Computed values

* methylated amorphous SiO2 with 2.8 × 10¹⁴ Si-CH3/cm² and 1.4 × 10¹⁴ OH/cm² (SiOCH model), reaction C3H9Si* + H2 → C3H10Si + H* at a full inhibitor layer of hexamethyldisilazane (bound by SiMe3(NHSiMe3) + H* → SiC3H9* + SiC3H11N; 0.7 per nm²), 10 Pa gas pressure, 1.45 nm² cell: transition-state theory on rev-vdW-DF2//r2SCAN+rVV10 (remark: r2SCAN+rVV10 missed its lab check on layers' densities and losses; one patch of a glass that a learned potential made; the slab may have a lower form) log10(r_net / s⁻¹) per site at 150 °C, competing reactions neglected -27.5, log10(r_net / s⁻¹) per site at 250 °C, competing reactions neglected -21.8, log10(r_net / s⁻¹) per site at 350 °C, competing reactions neglected -17.8, log10(r_net / s⁻¹) per site at 450 °C, competing reactions neglected -15.0
* amorphous Si3N4 with 4.3 NH2 and 4.3 NH per nm², reaction N-H* + Ru(dmpd)2 → N-Ru(dmpd)* + Hdmpd (Ru(dmpd)2 = bis(2,4-dimethylpentadienyl)ruthenium) at a full inhibitor layer of acetic acid (bound by AcOH + NH2* → C2H3O2* + NH3; 4.3 per nm²), 1.16 nm² cell, gas at 10 Pa: transition-state theory on r2SCAN+rVV10 (remark: not checked against measurements; a higher saddle may lie on the way; a spectator ligand has slipped on or left its metal; its edge-sharing tetrahedra may be unusually reactive; one patch of a glass that a learned potential made; the slab has a lower form; with estimated vibrations) log10(r_net / s⁻¹) per site at 150 °C, competing reactions neglected -33.5, log10(r_net / s⁻¹) per site at 250 °C, competing reactions neglected -27.5, log10(r_net / s⁻¹) per site at 350 °C, competing reactions neglected -23.4